formula & symmetry & case & functional & remark & result \\
\hline
gas-phase reaction SnClI$_3$ + HI → SnI$_4$ + HCl & - & - & ωB97X-D3(BJ) & - & length of the new tin–iodine bond in the first reaction product 2.62 Å; BO_Mayer(Sn–I) of the new bond in product 1 1.08; partial atomic charge (Hirshfeld) on Sn in product 1 0.29 e; new H–Cl bond length in the second product 1.28 Å; Mayer bond order of the second product's new hydrogen–chlorine bond 0.99 \\
wurtzite AlN & P63mc & Y on Al's site next to a vacancy of N, in its lowest form at each charge & r2SCAN & not checked against measurements & minimum principal component of the elastic dipole tensor for q = 0 (positive = expansive) 9.4 eV; intermediate eigenvalue of the elastic dipole tensor in charge state 0 (positive for lattice expansion) 12.0 eV; maximum eigenvalue of the elastic dipole tensor P$_{ij}$ for q = 0 (positive = expansive) 17.3 eV \\
ZnO & - & Ag$_{\mathrm{Zn}}$-F$_{\mathrm{O}}$ associate, charge +1, spin 1/2, about Cs symmetry, nucleus: Zn with 4 O at 1.96 to 1.98 Å, 3.53 Å from the atom with the most spin & HSE06 & the isotropic part lacks core polarization & ⁶⁷Zn principal hyperfine coupling constant (smallest in magnitude) -3.01 MHz; intermediate-magnitude principal value of the ⁶⁷Zn hyperfine tensor -5.00 MHz; ⁶⁷Zn principal hyperfine coupling constant (largest in magnitude) -6.43 MHz \\
Langmuir-Hinshelwood step O* + C5H5* → OH* + cyclo[CCHCHCHCH]* on the (100) facet of Ir & - & - & harmonic transition-state theory on optB88-vdW//rev-vdW-DF2 & the same calculation in rev-vdW-DF2 missed its lab check on barriers & log10 of the forward reaction rate per site in s⁻¹ at unit coverages and 200 °C 1.0; log10 of the forward reaction rate per site in s⁻¹ at unit coverages and 300 °C 3.0; log10 of the forward reaction rate per site in s⁻¹ at unit coverages and 400 °C 4.4; log10 of the reverse reaction rate per site in s⁻¹ at unit coverages and 300 °C 7.9 \\
amorphous In-Ga-Zn-O (In:Ga:Zn = 10:1:1) & - & In atom (bonded to 5 O; 2.95 Å from the defect) at interstitial H (charge +1; as a hydroxyl; nearest metals Zn at 2.5 Å, In at 2.8 Å, In at 2.9 Å, In at 2.9 Å and In at 3.0 Å) & r2SCAN & not checked against measurements; a learned potential made the glass; without the cell's charged background, about 0.2 eV higher per unit of positive charge; with the core hole its sign may differ & initial-state In 1s core-level shift (CLS) from the mean In binding energy in the defect-free film -0.14 eV; initial-state ΔBE(In 1s) vs. the same atom without the defect 0.16 eV \\
m-phase HfO$_2$(001) contacted on both sides by Ti$_3$AlC(001) & - & Ti atom (bonded to 1 C at 2.13 Å, 4 Al at 2.68 to 3.00 Å and 1 Hf at 3.19 Å; 2.9 Å from the defect's centre; in the electrode's outer plane) at F on O's site (2.7 Å into the monoclinic HfO2(001) from the electrode's outer plane) in a stack & r2SCAN ΔSCF & atoms' shifts narrowly missed their lab check; one small model of the interface; atoms move off their sites; the stack's own moments are left out & Ti 2p3/2 BE (vs. E$_F$, calibrated to one measured line) 454.34 eV; ΔE$_B$(Ti 2p) relative to the electrode-interior average without the defect 0.16 eV \\
4H-SiC & P6$_3$mc & Mg$_{\mathrm{Si}}$-Mg$_{\mathrm{Si}}$ associate, Si h site and Si k site, spin polarization 2 μB at q=0, 3 μB at q=-1, metastable atomic arrangement at q=-1 & DD-r2SCAN & the spin is unsure; may be a broken-symmetry spin state & mass-weighted displacement ΔQ between charge states 0 and -1 0.74 amu^½ Å; ΔR$_{max}$ between charge states 0 and -1 0.07 Å \\
Mo on Al's site near the interface of amorphous Al2O3 on monolayer MoS2 & - & 2.3 Å into the amorphous Al2O3 from interface 1, at a site bonded to 4 O & r2SCAN+rVV10 & one site in one model; one charge is only metastable; the same calculation in HSE06 missed its lab check & (+1/0) charge transition level above the VBM of monolayer MoS$_2$ 2.16 eV \\